AlN3SiSr (Pmc21) by r2SCAN+U, at the excited state's structure => energy depth of the 5d state of trivalent cerium below the conduction-band edge 1.55 eV
LiO4SiY (P21/c) by r2SCAN+U, at the excited state's structure => energy depth of the 5d state of trivalent cerium below the conduction-band edge 0.95 eV
CsLaP2S6 (P21/c) by PBEsol, at the excited state's structure => energy depth of the 5d state of trivalent cerium below the conduction-band edge 0.70 eV